Relaxed structures from a DFT study of the etch step *OH + *OH → *O + H2O(g) (H2O forming from OH and a neighbouring OH; once the site has reacted with 2 HBr) on bare rutile TiO2(110)

They can include metastable forms and reference structures, such as a clean host or a free molecule. Learned potentials proposed many of the starting structures, and made any amorphous part.

A slab (Br2H12O77Ti36), relaxed in r2SCAN+rVV10 with the first 54 atoms held:
127
Lattice="10.9719 0 0 3.3121 10.4601 0 0 0 25" pbc="T T F"
H 0.693 0.504 6
H 3.074 2.247 6
H 5.455 3.991 6
H 7.835 5.734 6
H 10.216 7.477 6
H 12.597 9.221 6
H 6.201 1.511 6.433
O 2.484 1.582 6.391
O 4.865 3.325 6.391
H 8.581 3.255 6.433
H 10.962 4.998 6.433
O 7.245 5.068 6.391
H 2.371 6.741 6.433
O 9.626 6.812 6.391
H 4.751 8.485 6.433
O 12.007 8.555 6.391
H 7.132 10.228 6.433
O 3.415 10.299 6.391
O 6.676 0.872 7.001
O 9.057 2.615 7.001
O 11.438 4.358 7.001
O 2.846 6.102 7.001
O 5.227 7.845 7.001
O 7.608 9.588 7.001
Ti 0 0 8.27
Ti 5.486 0 8.27
O 9.032 0.152 8.27
O 4.321 1.591 8.27
Ti 2.381 1.743 8.27
Ti 7.867 1.743 8.27
O 11.413 1.895 8.27
O 6.701 3.335 8.27
Ti 4.761 3.487 8.27
Ti 10.247 3.487 8.27
O 2.821 3.639 8.27
O 9.082 5.078 8.27
Ti 1.656 5.23 8.27
Ti 7.142 5.23 8.27
O 5.202 5.382 8.27
O 11.463 6.821 8.27
Ti 4.037 6.973 8.27
Ti 9.523 6.973 8.27
O 7.583 7.125 8.27
O 2.871 8.565 8.27
Ti 6.417 8.717 8.27
Ti 11.903 8.717 8.27
O 9.963 8.869 8.27
O 5.252 10.308 8.27
O 6.676 0.872 9.538
O 9.057 2.615 9.538
O 11.438 4.358 9.538
O 2.846 6.102 9.538
O 5.227 7.845 9.538
O 7.608 9.588 9.538
O 2.4 1.735 10.294
O 4.778 3.478 10.303
O 7.165 5.215 10.293
O 9.559 6.97 10.297
O 11.924 8.704 10.311
O 3.317 10.442 10.297
Ti 1.178 0.825 11.414
Ti 8.392 6.118 11.414
O 11.017 2.444 11.549
Ti 3.588 2.589 11.467
O 7.127 2.777 11.548
Ti 5.981 4.355 11.467
O 4.808 5.921 11.534
O 7.193 7.673 11.538
O 5.671 9.74 11.55
O 8.641 0.716 11.551
O 4.738 1.032 11.552
Ti 9.08 2.594 11.578
O 2.429 4.183 11.553
O 9.51 4.513 11.563
Ti 2.858 6.085 11.576
O 11.89 6.241 11.578
Ti 10.785 7.893 11.576
O 3.299 7.987 11.56
O 9.563 9.421 11.555
Ti 13.057 9.525 11.579
Ti 6.689 0.866 11.675
Ti 11.45 4.349 11.735
Ti 5.247 7.831 11.673
Ti 7.622 9.571 11.668
O 0.03 0 12.826
O 2.393 1.74 12.831
O 4.781 3.478 12.836
O 7.15 5.229 12.829
O 9.524 6.957 12.827
O 11.919 8.714 12.84
O 6.674 0.872 13.522
O 9.068 2.609 13.517
O 2.886 6.078 13.512
O 5.264 7.829 13.524
O 7.614 9.582 13.526
O 11.458 4.332 13.593
Ti 2.373 1.752 14.619
Ti 4.783 3.469 14.633
Ti 7.158 5.233 14.617
Ti 9.566 6.95 14.619
Ti 3.322 10.435 14.619
O 9.081 0.119 14.91
O 11.44 1.868 14.93
O 6.68 3.356 14.945
Ti 10.121 3.373 14.878
O 2.858 3.615 14.932
O 9.077 5.08 14.919
Ti 1.815 5.325 14.858
O 11.459 6.809 14.883
O 2.899 8.605 14.905
O 9.981 8.799 14.917
O 5.241 10.354 14.948
O 4.295 1.629 14.956
Ti 7.819 1.69 14.992
O 5.256 5.337 14.954
Ti 4.121 7.006 14.994
O 7.639 7.068 14.953
Ti 6.454 8.723 15.004
Ti 8.79 10.434 14.995
Ti 11.916 8.714 15.137
O 9.031 2.575 16.044
O 2.894 6.13 16.032
O 6.673 0.832 16.074
O 5.268 7.855 16.084
O 7.625 9.58 16.082
Br 11.448 4.369 16.896
Br 11.926 8.664 17.499

A slab (Br2H12O77Ti36), relaxed in r2SCAN+rVV10 with the first 54 atoms held:
127
Lattice="10.9719 0 0 3.3121 10.4601 0 0 0 25" pbc="T T F"
H 0.693 0.504 6
H 3.074 2.247 6
H 5.455 3.991 6
H 7.835 5.734 6
H 10.216 7.477 6
H 12.597 9.221 6
H 6.201 1.511 6.433
O 2.484 1.582 6.391
O 4.865 3.325 6.391
H 8.581 3.255 6.433
H 10.962 4.998 6.433
O 7.245 5.068 6.391
H 2.371 6.741 6.433
O 9.626 6.812 6.391
H 4.751 8.485 6.433
O 12.007 8.555 6.391
H 7.132 10.228 6.433
O 3.415 10.299 6.391
O 6.676 0.872 7.001
O 9.057 2.615 7.001
O 11.438 4.358 7.001
O 2.846 6.102 7.001
O 5.227 7.845 7.001
O 7.608 9.588 7.001
Ti 0 0 8.27
Ti 5.486 0 8.27
O 9.032 0.152 8.27
O 4.321 1.591 8.27
Ti 2.381 1.743 8.27
Ti 7.867 1.743 8.27
O 11.413 1.895 8.27
O 6.701 3.335 8.27
Ti 4.761 3.487 8.27
Ti 10.247 3.487 8.27
O 2.821 3.639 8.27
O 9.082 5.078 8.27
Ti 1.656 5.23 8.27
Ti 7.142 5.23 8.27
O 5.202 5.382 8.27
O 11.463 6.821 8.27
Ti 4.037 6.973 8.27
Ti 9.523 6.973 8.27
O 7.583 7.125 8.27
O 2.871 8.565 8.27
Ti 6.417 8.717 8.27
Ti 11.903 8.717 8.27
O 9.963 8.869 8.27
O 5.252 10.308 8.27
O 6.676 0.872 9.538
O 9.057 2.615 9.538
O 11.438 4.358 9.538
O 2.846 6.102 9.538
O 5.227 7.845 9.538
O 7.608 9.588 9.538
O 2.395 1.74 10.303
O 4.776 3.484 10.292
O 7.177 5.233 10.297
O 9.542 6.965 10.314
O 11.906 8.696 10.298
O 3.326 10.457 10.292
Ti 6.008 4.381 11.414
Ti 13.076 9.548 11.415
O 8.639 0.705 11.542
Ti 1.204 0.851 11.465
O 4.738 1.037 11.545
Ti 3.605 2.606 11.465
O 7.133 2.777 11.538
O 4.805 5.93 11.542
O 3.284 7.993 11.537
O 5.665 9.751 11.545
O 11.021 2.444 11.561
Ti 9.069 2.608 11.578
O 2.427 4.186 11.561
O 9.51 4.503 11.573
Ti 2.851 6.095 11.579
Ti 8.411 6.142 11.579
O 11.894 6.247 11.573
O 7.178 7.679 11.56
Ti 10.66 7.803 11.578
O 9.568 9.43 11.56
Ti 6.693 0.865 11.671
Ti 11.453 4.348 11.744
Ti 5.242 7.831 11.672
Ti 7.617 9.581 11.668
O 2.394 1.739 12.834
O 4.787 3.477 12.824
O 7.148 5.208 12.829
O 9.538 6.968 12.843
O 11.937 8.715 12.829
O 3.327 10.442 12.824
O 6.675 0.885 13.522
O 9.063 2.604 13.519
O 2.867 6.101 13.519
O 5.225 7.857 13.522
O 7.602 9.609 13.519
O 11.453 4.349 13.602
Ti 2.364 1.779 14.628
Ti 4.787 3.482 14.612
Ti 7.165 5.234 14.621
Ti 11.906 8.705 14.621
Ti 3.321 10.443 14.612
O 9.062 0.1 14.936
O 11.426 1.864 14.9
O 6.679 3.361 14.946
Ti 10.107 3.391 14.873
O 2.86 3.626 14.9
O 9.07 5.083 14.944
Ti 1.802 5.343 14.873
O 5.255 5.347 14.937
O 11.474 6.843 14.944
O 7.593 7.078 14.887
O 2.866 8.604 14.946
O 10.018 8.854 14.887
Ti 5.466 0.001 14.988
O 4.284 1.638 14.958
Ti 7.818 1.69 15.003
Ti 4.116 7.012 15.003
Ti 6.434 8.746 14.989
O 5.231 10.366 14.958
Ti 9.517 6.995 15.142
O 9.032 2.579 16.046
O 2.901 6.123 16.046
O 6.658 0.847 16.082
O 5.268 7.864 16.082
O 7.623 9.58 16.065
Br 11.526 4.25 16.889
Br 9.434 7.11 17.503
